First-principles data

Calculations on an F atom (bonded to 2 Hf of the surface) of reacted XeF2 (split into Xe (with no bond to the surface) and 2 × F (on Hf)) on hydroxyl-covered monoclinic HfO2(001) with a bridging OH density of 7.6 × 10¹⁴ cm⁻² (coverage 0.95 per nm²) with PBEsol ΔSCF on r2SCAN+rVV10 geometries (remark: its lab check passed, but had no case like this; other products may be lower) yield a F 1s BE (vs. E_vac of the adsorbate-free surface, one-point calibration to experiment) of 690.42 eV.